First-principles data

gaseous SiF(NHMe), name: fluoro(methylamido)silicon by binary-encounter-Bethe (BEB) theory on Hartree-Fock orbitals with an ωB97M-V threshold (remark: this method missed its lab check) -> peak total electron-impact ionization cross section 8.74 Å²
gaseous Al(iBu), name: isobutylaluminium by binary-encounter-Bethe (BEB) theory on Hartree-Fock orbitals with an ωB97M-V threshold (remark: this method missed its lab check) -> peak total electron-impact ionization cross section 14.7 Å²
gaseous Si2H6, name: disilane by binary-encounter-Bethe (BEB) theory on G0W0 levels//ωB97X-D3(BJ) (remark: this method missed its lab check) -> peak total electron-impact ionization cross section 9.47 Å²
gaseous RuCpMe, name: (cyclopentadienyl)(methyl)ruthenium by binary-encounter-Bethe (BEB) theory on G0W0 levels//ωB97X-D3(BJ) (remark: not checked against measurements) -> peak total electron-impact ionization cross section 23.6 Å², electron energy at the peak of the ionization cross section 70 eV
gaseous SiCpMe2, name: (cyclopentadienyl)dimethylsilicon by binary-encounter-Bethe (BEB) theory on Hartree-Fock orbitals with an ωB97M-V threshold (remark: this method missed its lab check) -> peak total electron-impact ionization cross section 20.3 Å²
gaseous In(NMe2)2, name: bis(dimethylamido)indium by binary-encounter-Bethe (BEB) theory on Hartree-Fock orbitals with an ωB97M-V threshold (remark: this method missed its lab check; its ionization threshold is unsure) -> peak total electron-impact ionization cross section 20.0 Å²
gaseous SiH2ClI, name: chloroiodosilane by binary-encounter-Bethe (BEB) theory on G0W0 levels//ωB97X-D3(BJ) (remark: this method missed its lab check) -> peak total electron-impact ionization cross section 12.7 Å²
gaseous SiF(NMe2)2, name: bis(dimethylamido)fluorosilicon by binary-encounter-Bethe (BEB) theory on G0W0 levels//ωB97X-D3(BJ) (remark: this method missed its lab check) -> peak total electron-impact ionization cross section 21.0 Å²
gaseous FeH(CO)3, name: tricarbonylhydridoiron by binary-encounter-Bethe (BEB) theory on G0W0 levels//ωB97X-D3(BJ) (remark: not checked against measurements) -> peak total electron-impact ionization cross section 13.7 Å², electron energy at the peak of the ionization cross section 96 eV
gaseous Ga(NCO), name: (isocyanato)gallium by binary-encounter-Bethe (BEB) theory on G0W0 levels//ωB97X-D3(BJ) (remark: this method missed its lab check) -> peak total electron-impact ionization cross section 8.05 Å²
gaseous BMe(PH3), name: methyl(phosphine)boron by binary-encounter-Bethe (BEB) theory on G0W0 levels//ωB97X-D3(BJ) (remark: this method missed its lab check; a ground state's spin is unsure) -> peak total electron-impact ionization cross section 11.3 Å²
gaseous SnCl2(NMe3), name: dichloro(trimethylamine)tin by binary-encounter-Bethe (BEB) theory on Hartree-Fock orbitals with an ωB97M-V threshold (remark: this method missed its lab check) -> peak total electron-impact ionization cross section 20.2 Å²